[PBEsol on HSE06 geometries] GaAs (gallium monoarsenide), Ir on the Ga site, charge 0, spin 1, about Cs symmetry (remark: the ground state is unsure): net spin on all the As atoms = 0.84 electrons, net spin on all the Ga atoms = 0.43 electrons, net spin on all the Ir atoms = 0.73 electrons